First-principles data

| Compound | Space group | Case | Functional | Remark | Substitution energy E<sub>sub</sub> [eV] |
|---|---|---|---|---|---|
| B1 magnesium selenide | - | tantalum substituting for magnesium, 1 in 27 | LDA | doubtful: it includes the strain energy of another functional's geometry | 3.83 |
| Be1 Cd1 S4 Zn2 | R3m | antimony substituting for sulfur (next to 1 Be and 3 Zn), 1 in 16 | PBEsol | - | 3.50 |